Calculations on tetragonal intermetallic NiAgCu5 (space group I4mm) with SevenNet-0 (machine-learned potential) yield a lowest optical phonon at the zone centre (negative if imaginary) of 62.51 cm⁻¹.
Calculations on hexagonal intermetallic BaHfAu2Ga2 (space group P-6m2) with PET-OMAD-S (machine-learned potential) yield a lowest optical phonon at the zone centre (negative if imaginary) of 59.08 cm⁻¹.
With GGA-PBEsol, we obtain for tetragonal intermetallic Mn4FeNi5 (space group P4/mmm) a lowest optical phonon at the zone centre (negative if imaginary) of 80.56 cm⁻¹.
With MACE-MPA-0 (machine-learned potential), we obtain for rhombohedral Sc3S2 (scandium sulfide) (space group R-3m) a lowest optical phonon at the zone centre (negative if imaginary) of 121.9 cm⁻¹.
With PET-MAD-S 1.6 (machine-learned potential), we obtain for SrLa4Ag5 (space group P4/mmm) a lowest optical phonon at the zone centre (negative if imaginary) of 25.09 cm⁻¹.
With rVV10, we obtain for triclinic WReS4 (tungsten rhenium sulfide) (space group P-1) a lowest optical phonon at the zone centre (negative if imaginary) of 48.96 cm⁻¹.
Calculations on CaSn2 (space group R-3m) with GGA-PBEsol yield a lowest optical phonon at the zone centre (negative if imaginary) of 132.4 cm⁻¹.
With GGA-PBEsol, we obtain for Ti3CoSi2 (space group Pnnm) a lowest optical phonon at the zone centre (negative if imaginary) of 86.74 cm⁻¹.